Calculated properties

amorphous HfO2 with 6.7 OH nm⁻² after the reaction O-H* + MoOF4 → O-MoOF3* + HF, H2 adsorbed, 1.19 nm² surface unit cell by optB88-vdW//r²SCAN+rVV10 (remark: not checked against measurements; one patch of a glass that a learned potential made; the precursor's own reaction is doubtful) → molecular adsorption energy (negative if bound) -0.10 eV